With Boltzmann equation in r2SCAN+U, with Y's mass set to 300, we obtain for A-site-ordered perovskite Cu3Mn4O12Y (No. 204) (temperature: 300, mass of: Y, mass: 300.0) (remark: without scattering by electrons or spins; metallic, and in good metals electrons carry most of the heat; the lattice part leaves out scattering by electrons, so may be too high) a mean lattice thermal conductivity at 300 K by the Boltzmann equation in r2SCAN+U, with one element's mass changed of 5.86 W/(m K), a lattice thermal conductivity in its best direction at 300 K by the Boltzmann equation in r2SCAN+U, with one element's mass changed of 5.86 W/(m K), a lattice thermal conductivity in its worst direction at 300 K by the Boltzmann equation in r2SCAN+U, with one element's mass changed of 5.86 W/(m K), a ratio of the best direction's lattice thermal conductivity to the worst's at 300 K by the Boltzmann equation in r2SCAN+U, with one element's mass changed of 1.00, a mean lattice thermal conductivity with one isotope of each element at 300 K by the Boltzmann equation in r2SCAN+U, with one element's mass changed of 5.92 W/(m K) and a lattice thermal conductivity along a at 300 K by the Boltzmann equation in r2SCAN+U, with one element's mass changed of 5.86 W/(m K).